Computed values

When a 1T-PtSe2-monolayer-supported Pd5 cluster is calculated with r2SCAN+rVV10 (remark: this method missed its lab check; reactions weren't searched for, so a lower one may exist), the ΔE (surface-bond-breaking vs lowest-energy intact configuration) is -1.92 eV.
We ran r2SCAN+rVV10 on Re_6 on single-layer MoTe2 (remark: this method missed its lab check; reactions weren't searched for, so a lower one may exist) and found that its ΔE (surface-bond-breaking vs lowest-energy intact configuration) is -11.04 eV.